First-principles data

(11-20) trigonal VW$_{3}$CN$_{3}$ surface (P3m1, #156), slab thickness = 5.7 Å by r2SCAN -> D(E) averaged from about 0.2 eV below to about 0.2 eV above E$_{F}$ 0.497 states/eV per atom
PtPd4Cu4 (I4/mmm), (110) surface, 11.4 Å film by LDA -> D(E) averaged from about 0.2 eV below to about 0.2 eV above E$_{F}$ 0.851 states/eV per atom
V3FeGaSe8 (R3m), neutral V vacancy, 26-atom cell, from the pure elements by PET-OMat-S (machine-learned potential) -> E$_{form}$ 3.0 eV
orthorhombic Hf$_{3}$CoGe$_{2}$ (Pnma, #62) by PET-OMat-S (machine-learned potential) -> volume 18 Å3/atom
(101) tetragonal CaLaCo$_{4}$P$_{4}$ surface (P4/mmm, #123), slab thickness = 10.6 Å by r2SCAN -> D(E) averaged from about 0.2 eV below to about 0.2 eV above E$_{F}$ 0.496 states/eV per atom, degree of spin polarisation around E$_{F}$ 22.35 %, largest atomic spin magnetic moment 0.792 μB
C11b Cr$_{2}$Al by LDA -> D(E) averaged from about 0.4 eV below to about 0.4 eV above E$_{F}$ 0.782 states/eV per atom
trigonal Nb$_{2}$W$_{2}$S$_{7}$Te (P3m1, #156), Sc replacing W ($\mathrm{Sc_{W}}$) (site 2 of 2), on 1 of 6 sublattice sites by rev-vdW-DF2 (remark: doubtful: it includes the strain energy of another functional's geometry) -> substitutional energy -1.2 eV
tetragonal Zr$_{2}$Si (I4/mcm, #140), Ti replacing Zr ($\mathrm{Ti_{Zr}}$), on 1 of 16 sublattice sites by r2SCAN -> unit cell dimension a 6.602 Å, unit-cell edge length c 5.277 Å, average nearest-neighbor distance at the 15-coordinate dopant site 3.182 Å, ΔV/V (per-atom volumes) -1.191 %
UIrSn (P-62m), (10-10) surface, 12.6 Å film by PBEsol -> electron work function 3.3 eV
Zr6GaBi2 (P-62m), (10-10) surface, 13.3 Å film by optPBE-vdW -> electron work function 3.8 eV
(110) cubic LiTaCoAl surface (F-43m, #216), slab thickness = 8.3 Å by PBEsol -> surface energy σ 2.3 J/m²
Sr2CoCuP2 (P-6m2), (11-20) surface, 5.9 Å film by HSE06 -> largest atomic spin magnetic moment 1.874 μB
monoclinic Mo$_{3}$VSe$_{6}$Te$_{2}$ (Cm, #8) by optB88-vdW -> D(E) averaged from about 0.4 eV below to about 0.4 eV above E$_{F}$ 0.505 states/eV per atom
tetragonal CaSi$_{2}$, Cd replacing Ca ($\mathrm{Cd_{Ca}}$), on 1 of 18 sublattice sites by HSE06 -> D(E) averaged from about 0.4 eV below to about 0.4 eV above E$_{F}$ 0.248 states/eV per atom
monoclinic ordered In$_{0.4}$Al$_{0.6}$N (C2, #5), neutral N vacancy ($\mathrm{V_{N}}$) (next to 2 Al and 2 In), 30 atoms per supercell, pure elements as reference by r²SCAN+SOC (remark: doubtful: it includes the strain energy of another functional's geometry) -> E$_{form}$ 3.8 eV
Ag8In (I4/mmm), (100) surface, 13.0 Å film by vdW-DF2 -> D(E) averaged from about 0.2 eV below to about 0.2 eV above E$_{F}$ 0.294 states/eV per atom
cubic ZrSc$_{3}$Co$_{8}$Al$_{4}$ (Pm-3m, #221) by HSE06 -> calculated band gap 0.0 eV
Bi2SO6 (C2/c), (001) surface, 3.9 Å film by r2SCAN -> surface energy σ 0.4 J/m²
tetragonal La$_{2}$TiIr$_{3}$Si$_{4}$ (P-4m2, #115), neutral Ir vacancy ($\mathrm{V_{Ir}}$) (5-fold site), 30 atoms per supercell by r²SCAN+SOC -> D(E) averaged from about 0.4 eV below to about 0.4 eV above E$_{F}$ 0.568 states/eV per atom
(110) tetragonal Y$_{4}$AgAl$_{3}$ surface (P4/mmm, #123), slab thickness = 10.0 Å by EV93 -> D(E) averaged from about 0.2 eV below to about 0.2 eV above E$_{F}$ 0.704 states/eV per atom
BeZn4S5 (R3m), (11-20) surface, 5.6 Å film by HISS -> calculated band gap 4.0 eV
(110) half-Heusler TmPtSb surface, slab thickness = 4.6 Å by r2SCAN -> D(E) averaged from about 0.2 eV below to about 0.2 eV above E$_{F}$ 1.333 states/eV per atom, degree of spin polarisation around E$_{F}$ -64.04 %, largest atomic spin magnetic moment 1.591 μB
orthorhombic CaVCrB$_{6}$ (Imm2, #44) by LDA -> D(E) averaged from about 0.4 eV below to about 0.4 eV above E$_{F}$ 0.381 states/eV per atom
rhombohedral Ag$_{5}$Sn (R32, #155), Mg replacing Ag ($\mathrm{Mg_{Ag}}$) (next to 10 Ag and 2 Sn), on 1 of 20 sublattice sites by N12 (remark: doubtful: it includes the strain energy of another functional's geometry) -> substitutional energy -0.4 eV
Mg12RhIn3 (P4/mmm), Pb substituting for In (site 2 of 2), 1 in 6 by MACE-MPA-0 (machine-learned potential) -> substitutional energy 0.1 eV
CaAsP2 (P-1), neutral Ca vacancy, 32-atom cell, from the pure elements by r²SCAN-L (remark: doubtful: it includes the strain energy of another functional's geometry) -> E$_{form}$ 3.8 eV
Rb8SeSTe2 (P2/m) by r2SCAN -> bulk elastic modulus 14 GPa
MoAl, (100) film, ca. 8 Å thick, outermost aluminum exchanged for titanium by vdW-DF-cx -> D(E) averaged from about 0.2 eV below to about 0.2 eV above E$_{F}$ 0.854 states/eV per atom
triclinic Ge$_{2}$SnTe$_{4}$ (P-1, #2), Bi replacing Ge ($\mathrm{Bi_{Ge}}$), on 1 of 10 sublattice sites by HSE06 -> D(E) averaged from about 0.4 eV below to about 0.4 eV above E$_{F}$ 0.318 states/eV per atom
(100) tetragonal Ti$_{3}$Ge$_{2}$ surface (P4/mbm, #127), slab thickness = 10.1 Å by r2SCAN -> surface energy σ 2.4 J/m²
tetragonal BaGe$_{2}$P$_{2}$ (P4$_{2}$mc, #105), Rb replacing Ba ($\mathrm{Rb_{Ba}}$) (14-fold site), on 1 of 8 sublattice sites by HSE06 -> calculated largest energy gap near the Fermi level 1.187 eV, calculated energy gap between occupied and unoccupied states 0.000 eV
(100) tetragonal UCuBi$_{2}$ surface (P4/nmm, #129), slab thickness = 6.8 Å by mTASK (remark: not the ground state) -> electron work function 3.5 eV